Computed values

compound & symmetry & system & method & remark & result \\
\hline
monoclinic hafnia & P2$_{1}$/c & In$_{Hf}$-Nb$_{Hf}$, charge -1, spin 1/2, about C1 symmetry, nucleus: Hf with 7 O at 2.05 to 2.25 Å, 3.4 Å from the atom with the most spin & DD-PBE0 on HSE06 geometries & - & integrated spin magnetization in the atom's Voronoi volume 0.006 electrons \\
HfZrO4 & Pc & W on Hf's site next to Y on Hf's site, polar orthorhombic phase, Hf and Zr in alternate (001) planes, charge 0, spin 1/2, about C1 symmetry, nucleus: Hf with 7 O at 2.08 to 2.22 Å, 3.75 Å from the atom with the most spin & DD-PBE0 on HSE06 geometries & - & integrated spin magnetization in the atom's Voronoi volume 0.002 electrons \\
4H-silicon carbide & - & Sc$_{Si}$-O$_{i}$, 4H polytype, charge +1, spin 1, on the quasi-cubic site of Si, about C1 symmetry, nucleus: C with 3 Si at 1.82 to 1.85 Å and 1 Sc at 2.08 Å, 3.58 Å from the atom with the most spin & r2SCAN on HSE06 geometries & the ground state is unsure & integrated spin magnetization in the atom's Voronoi volume 0.124 electrons \\
monoclinic zirconium dioxide & - & Se$_{O}$ center, charge -1, spin 1/2, on the O site with 3 Zr at a mean 2.09 Å, about C1 symmetry, nucleus: Zr with 7 O at 2.06 to 2.29 Å, 3.13 Å from the atom with the most spin & HSE & - & integrated spin magnetization in the atom's Voronoi volume 0.170 electrons; integrated s spin density inside the atomic PAW sphere 0.013 electrons; PAW-sphere p spin population of the atom 0.001 electrons; N$_{d}$↑ − N$_{d}$↓ in the atom's PAW sphere 0.120 electrons; f-orbital spin population in the atom's PAW sphere 0.001 electrons \\